First-principles data

At the HSE06-D3(BJ)//r2SCAN+rVV10 with a ωB97M-V cluster correction level, the etch step (*Ge)GeF3 + H2O(g) → *GeH + GeF3(OH)(g) (H2O breaking the last Ge-Ge back bond; once the site has reacted with 2 HF) on hydrogen-terminated germanium (111) with one Ge-H bond per top-layer atom (cell area 1.25 nm²) (remark: not checked against measurements; may include the relief of strain in an etched pit) shows a relative energy of the separated products (separated reactants = 0) of 0.26 eV, a reaction energy before product desorption (relative to isolated reactants) of -0.14 eV and a desorption energy E_des of the volatile product of 0.40 eV.
At the HSE06 level, interstitial H (charge 0; as H on metal; nearest metals Zn at 1.9 Å, Zn at 2.8 Å, Zn at 3.0 Å, In at 3.0 Å and In at 3.1 Å) in amorphous InZnO_x (In/Zn = 5/1) (remark: not checked against measurements; a learned potential made the glass) shows an energy relative to the average of the two neighboring charge states, positive if this configuration is never stable, with only the hydride counted at -1 of 1.87 eV.
At the optB88-vdW//rev-vdW-DF2 level, CH3CHOH(ads) on Ru(0001) precovered with cyclopentadienyl (Cp) groups at 1.9 per nm² (supercell area of 1.59 nm²) (remark: the same calculation in rev-vdW-DF2 missed its lab check on clean surfaces; the clean surface's cell may differ in width) shows a change in E_ads with respect to the pristine surface (positive = less strongly bound) of 0.14 eV.
According to r²SCAN, a Ga atom (with a share of the trapped electrons; neighbours O at 1.89, 1.90 and 1.90 Å; nearest metal Ga at 2.45 Å; 1.54 Å from the defect) at an O vacancy holding one H (charge -1; as H on metal; the missing O was bonded to 3 Ga; nearest metals Ga at 1.5 Å, Ga at 1.7 Å, Ga at 2.0 Å, Ga at 3.1 Å and Ga at 3.3 Å) in a-Ga2O3 (remark: such values missed their lab check; a learned potential made the glass; metals trap two of the electrons) has a ⁷¹Ga quadrupole coupling constant (C_Q) of -24.5 MHz and an asymmetry parameter η of the electric field gradient tensor of 0.34.
At the DD-PBE0 on HSE06 geometries level, the point defect Pt(Ti) in tetragonal STO [I4/mcm] (charge -1, spin 1/2, about C1 symmetry, nucleus: O with 1 Ti at 1.92 Å, 1 Pt at 2.00 Å and 4 Sr at 2.63 to 2.90 Å, 2.0 Å from the atom with the most spin) (remark: some of the distortion may be the host's own) shows a ¹⁷O A_iso of -12.9 MHz, an anisotropic part b of the ¹⁷O hyperfine interaction (A∥ = a_iso + 2b) of -2.27 MHz, a ¹⁷O quadrupole coupling constant of -5.83 MHz and an integrated spin magnetization in the atom's Voronoi volume of 0.012 electrons.
According to harmonic transition-state theory on optB88-vdW//rev-vdW-DF2, the reaction HCOOH* → HCO* + OH* on Rh(111) precovered with 2.5 Me-amd per nm² (1.57 nm² cell, Me-amd: N,N'-dimethylacetamidinate) (remark: the same calculation in rev-vdW-DF2 missed its lab check on clean surfaces' barriers; the barrier may be too high, as the path starts above the reactants' lowest state) has a base-10 logarithm of the forward reaction rate constant in s⁻¹ at 200 °C of 5.6, a base-10 logarithm of the forward reaction rate constant in s⁻¹ at 300 °C of 6.5, a base-10 logarithm of the forward reaction rate constant in s⁻¹ at 400 °C of 7.2 and a log10(k_rev/s⁻¹) at 300 °C, per site at unit coverages of 7.5.
At the r2SCAN with HSE06 band edges level, the point defect Mo(i) in Si2CN4 (silicon carbodiimide nitride) [Aea2] (remark: a lower state may be missing; less sure for a partly filled d or f shell; the carriers may be the host's own; a charge may not be stable; the host's gap may be too narrow) shows a trap level Et − Ev (−/2−) of 5.00 eV and a trap depth Ec − Et (−/2−) of 0.77 eV.
According to HSE06 ΔSCF on r2SCAN+rVV10 geometries, a Cl atom (bonded to Hf; one of 4 alike) of intact adsorbed HfCl4 on amorphous Si2N2O slab with 1.7 NH2/nm², 3.4 OH/nm² and 3.4 NH/nm² on its surface (adsorbed at an areal density of 0.85/nm²) (remark: its lab check passed, but had no case like this; one small patch, and a learned potential made the glass; the surface is metastable, as it has a lower form) has an EB(Cl 2p3/2) (adsorbate-free surface E_vac = 0, calibrated to one experimental line) of 203.64 eV.
According to ωB97X-D3(BJ), the gas-phase oxidative addition Mo(C6H6)(CO)2 + H2O → MoH(C6H6)(OH)(CO)2 has an entropy of the singlet transition state relative to the separated reactants at 298 K and 1 bar of -144.4 J/(mol K) and a ZPVE term in the enthalpy barrier for the singlet channel with respect to infinitely separated reactants of -3.8 kJ/mol.
According to r2SCAN molecular dynamics, one impact of a neutral 25 eV Ar atom on (2×1) O overlayer of 0.5 ML coverage on Mo(110), O in threefold hollows (normal-incidence trajectory aimed 0.1 Å off the highest atom (O), 0.10 Å from O at height 1.1 Å above the top and 1.65 Å from top-level Mo, slab at 0 K, depths from the highest host atom, positive downward) (remark: one trajectory, not a mean) has a ΔE_pot(t = 74.2 fs) of 14.86 eV, a ΔE_pot(t = 97.6 fs) of 16.36 eV, a ΔE_pot(t = 121.4 fs) of 17.44 eV, a ΔE_pot(t = 145 fs) of 14.91 eV, a ΔE_pot(t = 169.2 fs) of 13.09 eV and a ΔE_pot(t = 209.4 fs) of 7.45 eV.
At the r2SCAN-D4/SMD//B3LYP-D4 level, the aqueous cleavage of the Si-Ge bond of SiH-Ge at a corner of a ten-atom cage cut from silicon and capped with H, as on a (111) face, with Si elsewhere (a cluster model of SiGe) by HF2⁻ (with 3 extra explicit water molecules and 1 M etchant, via an associative route) (remark: this method missed its lab check; rough, as its top isn't a saddle; ωB97M-V's barriers for Ge and SiGe are far above those from measured etch rates) shows a maximum Gibbs energy rise from the reactants or any minimum to a later transition state at 25 °C of 94.4 kJ/mol and a common logarithm of the transition-state theory (TST) rate per bond per second in 1 molar etchant at 25 °C of -3.8.
At the harmonic transition-state theory on r2SCAN+rVV10//rev-vdW-DF2 level, the reaction W(CH3)* → W* + CH3* on Si-terminated tetragonal WSi2(112) precovered with 4.8 CH per nm² (1.24 nm² cell) (remark: the same calculation in rev-vdW-DF2 missed its lab check on clean surfaces' barriers; the surface itself rearranges; only an estimate, as no saddle converged) shows a base-10 logarithm of the forward reaction rate constant in s⁻¹ at 200 °C of -5.2, a base-10 logarithm of the forward reaction rate constant in s⁻¹ at 300 °C of -2.2 and a base-10 logarithm of the forward reaction rate constant in s⁻¹ at 400 °C of -0.2.
According to rev-vdW-DF2, ZnCl2 adsorbed on W(110) (remark: some starts fell apart, so it may be short-lived) has a d(Zn_ads–W_surf), shortest of 2.69 Å, a d(Cl_ads–W_surf), shortest of 2.56 Å and a maximum Zn–Cl bond distance in the adsorbate of 2.40 Å.
At the HISS level, O vacancy in the vicinity of the a-In2O3/a-HfO2 interface (d = 5.0 Å into a-In2O3 from interface 1, 4 In nearest neighbors, EF − EV(a-In2O3) = 0, O2-molecule chemical potential) (remark: one site in one model; the defect moves or rebonds away from this site; not converged with the cell's size; a lower structure may be missing; not checked against measurements) shows a ΔEf, charge state +2 of -4.49 eV.
According to r²SCAN, an O atom (bonded to 2 In and 1 Zn; 2.79 Å from the defect) at an O vacancy holding two H (charge 0; as two H on metals; the missing O was bonded to 3 In and 1 Zn; nearest metals In at 2.1 Å, In at 2.1 Å, Zn at 2.3 Å, In at 2.5 Å and Zn at 2.9 Å) in amorphous In-Ga-Zn oxide (In:Ga:Zn = 3:1:1) (remark: not checked against measurements; a learned potential made the glass; with the core hole its sign may differ) has an initial-state chemical shift of the O 1s binding energy from its mean in the defect-free film of -0.01 eV and a defect-induced initial-state shift in the O 1s binding energy of the same atom of -0.07 eV.
According to PBEsol on rescaled r2SCAN geometries, Cl trapped at a vacancy of Si in TaSi2 [P6222] (Cl next to 5 Ta and 7 Si, including the vacancy's formation, Cl taken from Cl2 gas, removed Si referred to the pure element) (remark: not checked against measurements) has a dissolution energy neglecting zero-point vibrations of 2.72 eV and an energy of solution corrected for zero-point vibrations using r2SCAN frequencies of 2.74 eV.
At the r²SCAN level, an O atom (bonded to 1 In and 2 Zn; 2.71 Å from the defect) at an O vacancy (charge +2; the missing O was bonded to 2 In and 2 Zn; nearest metals In at 2.4 Å, In at 2.5 Å, Zn at 2.5 Å, Zn at 2.9 Å and Zn at 2.9 Å) in amorphous In-Zn oxide (In:Zn = 1:3) (remark: such values missed their lab check; a learned potential made the glass) shows a ¹⁷O quadrupole coupling constant (C_Q) of 5.08 MHz and an asymmetry parameter η of the electric field gradient tensor of 0.37.
At the PBEsol on r2SCAN geometries level, the point defect Ga(V) in VN (vanadium nitride) [P-6m2] (remark: not checked against measurements) shows a heat of solution of gallium (references: bulk Ga and bulk V) of 4.74 eV.
At the r²SCAN level, an O atom (of a hydroxyl; neighbours Zn at 1.89 Å (which has 4 O), Zn at 1.94 Å (4 O), Zn at 2.05 Å (4 O); H at 1.060 Å; 1.06 Å from the defect) at interstitial H (charge +1; as a hydroxyl; nearest metals Zn at 2.4 Å, Zn at 2.4 Å, Zn at 2.5 Å, Zn at 2.6 Å and In at 2.6 Å) in amorphous InZnO_x (In/Zn = 1/2) (remark: not checked against measurements; a learned potential made the glass; without the cell's charged background, about 0.2 eV higher per unit of positive charge; with the core hole its sign may differ) shows an initial-state chemical shift of the O 1s binding energy from its mean in the defect-free film of 1.13 eV and a defect-induced initial-state shift in the O 1s binding energy of the same atom of 1.12 eV.
At the PBEsol ΔSCF on r2SCAN+rVV10 geometries level, a Cl atom (in Cl2P; bonded to P, and to Zr of the surface; one of 2 alike) of reacted PCl3 (split into Cl2P (on O and Zr) and Cl (on Zr)) on bare (-111) surface of monoclinic ZrO2 (adsorbed at an areal density of 0.75/nm²) (remark: its lab check passed, but had no case like this; other products may be lower) shows an EB(Cl 2p3/2) (adsorbate-free surface E_vac = 0, calibrated to one experimental line) of 204.67 eV.
According to ωB97M-V/SMD//B3LYP-D4, the aqueous oxidation of the Si-Si bond of SiH2(NH2)-SiH3 (a cluster model of silicon-rich nitride) by H2O2 (extra explicit H2O: 3, etchant: 1 mol/L, reaction type: multistep oxidation) (remark: this method missed its lab check) has an Eel(reactant complex) − Eel(separated reactants) of -34.1 kJ/mol, an electronic energy of the first intermediate relative to the separated reactants (with the bond whole) of -8.4 kJ/mol, an electronic energy of the second transition state relative to the separated reactants (Si-O forms and Si-O breaks) of 0.1 kJ/mol, an electronic energy ΔE of intermediate 2 (adduct) referenced to the free reactants of -76.4 kJ/mol and an electronic energy change from the isolated reactants to the product complex of -609.4 kJ/mol.
At the HSE06-D3(BJ)//r2SCAN+rVV10 level, the reaction PH2C(CH3)3(g) → PHC(CH3)3* + H* (dissociative adsorption; PHC(CH3)3 goes to the Si rest atom and H to the Si adatom) at an adatom and the nearest rest atom (bare Si and bare Si) on clean Si(111)-2x2, adatom model (1.54 nm² supercell) (remark: not checked against measurements) shows a reaction energy ΔE, separated reactants → product of -2.35 eV.
At the harmonic transition-state theory on rev-vdW-DF2 level, the reaction [CH3][N]1[Si]2[N]([CH3])[C]12[CH3]* → cyclo[C(CH3)N(CH3)SiN(CH3)]* on Ni/Si-terminated NiSi(010) (axes b < a < c) (remark: this method missed its lab check on barriers; further bonds break past the saddle) shows a base-10 logarithm of the forward reaction rate constant in s⁻¹ at 200 °C of 9.0, a base-10 logarithm of the forward reaction rate constant in s⁻¹ at 300 °C of 9.6, a base-10 logarithm of the forward reaction rate constant in s⁻¹ at 400 °C of 9.9 and a 300 °C reverse rate constant, log10(k/s⁻¹) of 12.7.
At the HSE06 on r2SCAN geometries level, anatase TiO2 (I41/amd) with Cl on 3.12% of the O sites (1.8×10²¹ cm⁻³) (periodic array of neutral dopants, at the undoped r2SCAN lattice, site symmetry m, no spin-orbit coupling) (remark: not checked against measurements) shows an energy of the lowest VBM-derived level in the doped crystal relative to the undoped VBM of -0.139 eV, a SW of the lowest VBM sublevel of 32 %, an energy shift upon doping of the second-lowest component of the split valence band maximum of -0.041 eV and a spectral weight of the second-lowest sublevel of the split valence band edge of 40 %.
At the PW6B95-D3(BJ)//ωB97X-D3(BJ) level, the post-reaction complex of the gas-phase ligand exchange Cu(acac)2 + SiCl4 → Cu(acac)Cl + SiCl3OC(CH3)(CHC(CH3)(O)) (doublet; acac: acetylacetonate) (remark: not checked against measurements) shows a relative enthalpy at 298 K (vs. separated reactants) of -26.6 kJ/mol.
According to ωB97X-D3(BJ), gaseous BBr3(NHMe2)⁺ (doublet, cation of: tribromo(dimethylamine)boron) has a shortest central atom–ligand distance d(B–Br) of 1.913 Å, a longest centre–ligand distance r_max(B–Br) of 2.037 Å, an interatomic distance d(B-N) of 1.571 Å, a θ_min(Br–B–Br) of 85 degrees, a θ_max(Br–B–Br) of 117 degrees and a narrowest Br–B–N angle of 110 degrees.
At the HSE06 level, the Zr(Si)-Li(i) associate in alpha-quartz silica [P3221] (charge 0, spin 1/2, about C2 symmetry, nucleus: Li with 4 O at 1.82 to 2.00 Å and 1 Si at 2.59 Å, part of the defect, 2.91 Å from the atom with the most spin) shows an isotropic hyperfine constant a(⁷Li) of 9.43 MHz, an anisotropic ⁷Li hyperfine constant b (A∥ = a + 2b) of 0.83 MHz, a nuclear quadrupole coupling constant of lithium-7 of -0.16 MHz, an integrated spin magnetization in the atom's Voronoi volume of 0.006 electrons and a s contribution to the site's PAW-sphere spin magnetisation of 0.001 electrons.
At the r2SCAN+rVV10 level, the reaction O-H* + (O)2TaCl3* → (O)3TaCl2* + HCl (later ligand exchange; following O-H* + TaCl5 → O-TaCl4* + HCl and then O-H* + O-TaCl4* → (O)2TaCl3* + HCl; the grafted Ta is bonded to two O and one OH of the surface) on hydroxylated α-Al2O3(0001), with 15.3 bridging OH per nm² (1.37 nm² cell) (remark: this method missed its lab check on barriers) shows an Ea of 1.00 eV, a reverse energy barrier starting from an intermediate of 0.17 eV and an overall barrier Eb (biggest climb from any state to a downstream state, up to and including desorption) of 1.54 eV.
According to r²SCAN, TaC (tantalum carbide) [Fm-3m] (under uniaxial tension along [110], all other stress components relaxed) (remark: past the first instability in r2SCAN) has a dilatation at 25% applied strain in tension of 12.1 %, a dilatation at 27.5% applied strain in tension of 13.5 %, a dilatation at 30% applied strain in tension of 14.8 %, a dilatation at 32.5% applied strain in tension of 16.5 %, a dilatation at 35% applied strain in tension of 18.0 % and a dilatation at 37.5% applied strain in tension of 19.5 %.
According to RPBE//rev-vdW-DF2, the reaction Cu(CH3CH(CH2)CH3)* → Cu(CH3C(CH2)CH3)* + H* on Al/Cu-terminated η2-CuAl(001) (axes b < c < a) (remark: this method puts whole depositions too far uphill) has a reaction energy with each species adsorbed separately of 0.37 eV.
According to HSE06 ΔSCF on r2SCAN+rVV10 geometries, a Cl atom (bonded to Si, and to 2 Hf of the surface; one of 2 alike) of intact adsorbed Si2Cl6 on bare (001) surface of monoclinic HfO2 (adsorbed at an areal density of 0.95/nm²) (remark: its lab check passed, but had no case like this; the surface is metastable, as it has a lower form; at best metastable, as a reacted form is lower) has an EB(Cl 2p3/2) (adsorbate-free surface E_vac = 0, calibrated to one experimental line) of 204.73 eV.
According to r2SCAN+rVV10//rev-vdW-DF2, the reaction SiH3CH3* → CH3* + SiH3* on Si-terminated IrSi(011) (axes b < a < c) precovered with 5.1 F per nm² (supercell area of 1.57 nm²) (remark: the same calculation in rev-vdW-DF2 missed its lab check on clean surfaces' barriers; the barrier may be too high, as the path starts above the reactants' lowest state; the surface itself rearranges; the layer rearranges into a higher form than its reference, and a lower one may exist) has a reverse activation energy relative to the separately adsorbed products of 4.20 eV and a transition-state energy relative to the gas-phase reactant of 2.44 eV.